Calculated properties

[r2SCAN meta-GGA] Cs₈Au₅I in I4̄: nearest-neighbour Cs–Au distance = 3.63 Å, nearest-neighbour Cs–I distance = 3.79 Å
[r2SCAN meta-GGA] BiPO4 in I41/amd: nearest-neighbour P–O distance = 1.55 Å, nearest-neighbour Bi–O distance = 2.42 Å
[r2SCAN meta-GGA] Sc₉MgZr₂ in P4/mmm: closest Sc–Sc contact distance = 3.19 Å, nearest-neighbour Sc–Zr distance = 3.21 Å, nearest-neighbour Sc–Mg distance = 3.28 Å
[r2SCAN meta-GGA] ordered Ge₀.₅Si₀.₅ in C2/m: closest Si–Si contact distance = 2.32 Å, nearest-neighbour Ge–Si distance = 2.37 Å